DFT results

| crystal | space group | system | theory | Drude plasma energy ħω_p [eV] |
|---|---|---|---|---|
| cubic Li<sub>2</sub>MgGa | P-43m, no. 215 | - | r²SCAN, from the optical spectrum | 6.26 |
| monoclinic Zr<sub>8</sub>N<sub>7</sub> | C2/m, no. 12 | - | r²SCAN, from the optical spectrum | 3.77 |
| rhombohedral Li<sub>2</sub>B | R3m, no. 160 | - | r²SCAN+rVV10, from the optical spectrum | 5.19 |
| trigonal Cu<sub>5</sub>Te<sub>4</sub> | P3m1, no. 156 | wavelength: 633, thickness: 10 | r²SCAN, from the optical spectrum | 2.91 |
| orthorhombic C<sub>8</sub>H<sub>8</sub>Br | C222, no. 21 | - | r²SCAN, from the optical spectrum | 4.32 |
| trigonal Sr<sub>6</sub>V<sub>5</sub>MoO<sub>18</sub> | P-3m1, no. 164 | wavelength: 633, thickness: 10 | r²SCAN, from the optical spectrum | 1.84 |
| monoclinic Cu<sub>5</sub>S<sub>2</sub>Cl<sub>3</sub> | C2, no. 5 | - | r²SCAN, from the optical spectrum | 2.12 |
| Pr2CuSn4 | Pnma | wavelength: 633, thickness: 10 | PBEsol, from the optical spectrum | 3.38 |